DFT results

Q: What does r²SCAN give for Pb substituting for Ge in CaPtGeSi2 (space group I4mm) (1 in 9)?
A: The a-axis length is 4.307 Å, the lattice constant c is 10.06 Å, the avg. dopant–NN distance (5 neighbors) is 2.789 Å and the lattice volume change on a per-atom basis is 1.750 %.

Task: estimate the r²SCAN+D3(BJ) result for Hf2Sn2S5Se3 (space group P3m1).
Answer: a-axis length 3.696 Å and lattice constant c 24.13 Å